We ran B2GP-PLYP-D3(BJ)//ωB97X-D3(BJ) on F atom elimination from CFCl2Br upon gas-phase electron capture to leave the CCl2Br⁻ anion (remark: not checked against measurements) and found that its thermochemical reaction threshold ΔE(0 K) is 2.31 eV.

We ran r²SCAN+rVV10//rev-vdW-DF2 on the reaction CNH* → NH* + C* on Ni/Si-terminated NiSi(010) (axes b < a < c) (remark: not checked against measurements) and found that its reaction energy relative to isolated adsorbed species, without coadsorbate interactions is -0.93 eV.

When t-phase Hf0.5Zr0.5O2 (space group P42/nmc) with 6.25 cation% Y and 6.25 cation% Ta (stress-free, Hf14Zr14Y2Ta2O64 SQS supercell, one configuration) is calculated with DFT (LDA) (remark: not checked against measurements), the calculated band gap (counting any defect levels) is 3.8 eV.

We ran HSE06 ΔSCF on an O atom (bonded to 2 Si at 1.62 to 1.64 Å with an angle of 124°; 6.2 Å into the amorphous SiO2 from the interface) in a stack of bilayer of a-La2O3 on top of a-SiO2 (remark: atoms' shifts narrowly missed their lab check; one small model of the interface; includes this model's interface dipole) and found that its O 1s core-electron binding energy shift (ΔCEBE), with the a-La2O3 interior average set to zero is 4.15 eV.